Calculated properties

With r2SCAN, we obtain for CaSnN2 [Fd-3m] (temperature: 300) a highest principal lattice thermal conductivity (LTC) at 300 K from an r2SCAN phonon BTE calculation of 12.98 W/mK, an isotope-pure κ_ph at T = 300 K, averaged over directions (BTE, r2SCAN) of 13.36 W/mK, a r2SCAN BTE 4ph share of heat-carrying phonon scattering at T = 300 K of 3.8 %, a cutoff MFP giving half of the total lattice thermal conductivity at 300 K by the BTE with the r2SCAN meta-GGA of 69.0 nm, a lattice thermal conductivity κ_a at 300 K from r2SCAN BTE calculations of 12.98 W/mK and a lattice thermal conductivity along the b axis at 300 K (BTE, r2SCAN) of 12.98 W/mK.
Calculations on Li2Hf3N4 (0001) [R-3m] with r2SCAN yield a work function Φ of 2.80 eV.